Calculated properties

ferroelectric Pca2_1 Hf0.5Zr0.5O2(001) film sandwiched between Ta-terminated TaN(111) electrodes under short-circuit conditions, 8 cation planes thick, ordered alloy, rock-salt TaN strained to fit the film, abrupt single-domain model, polarization counted from cubic fluorite, with 1 O added for each outermost cation at its top interface, at the top electrode; r2SCAN+rVV10 (remark: this method missed its lab check; an electrode reconstructed; includes any change in the interface's bonding); Δφ_Bn on switching P from pointing toward the electrode to pointing away from it 0.19 eV; effective screening length λ_eff 0.014 angstrom
ferroelectric Pca2_1 Hf0.5Zr0.5O2(001) film sandwiched between Ti-terminated TiN(111) electrodes under short-circuit conditions, 8 cation planes thick, ordered alloy, rock-salt TiN strained to fit the film, abrupt single-domain model, polarization counted from cubic fluorite, with Ta in place of all the outermost cations and 1/2 O added for each outermost cation at its top interface, at the bottom electrode; r2SCAN+rVV10 (remark: this method missed its lab check; includes any change in the interface's bonding); Δφ_Bn on switching P from pointing toward the electrode to pointing away from it 0.56 eV; effective screening length λ_eff 0.050 angstrom